Computed values

Cd3ZnTe4 (cadmium zinc telluride) (P-43m), V_Te center, in the growth that favours it most
functional: r2SCAN+rVV10 with HSE06 band edges
formation energy with Fermi level at valence band top (charge +2): 0.33 eV
formation energy with Fermi level at valence band top (charge 0): 1.56 eV
formation energy with Fermi level at valence band top (charge -1): 3.42 eV
formation energy with Fermi level at valence band top (charge -2): 4.72 eV
formation energy with Fermi level at valence band top (charge -3): 7.42 eV